Calculated properties

## RbYHgTe3 (Cmcm)
r2SCAN+rVV10 results
4p orbital population per Rb atom (occupied states): 6.0
VBM-referenced center of mass of the occupied Rb 4p partial DOS: -11.37 eV
4d orbital population per Y atom (occupied states): 1.9
5d orbital population per Hg atom (occupied states): 9.9
VBM-referenced center of mass of the occupied Hg 5d partial DOS: -7.17 eV
5s orbital population per Te atom (occupied states): 1.8

## CsV2I8 (P-1)
r2SCAN+U+rVV10 results
magnetic moment on the vanadium atom: 1.72 Bohr magnetons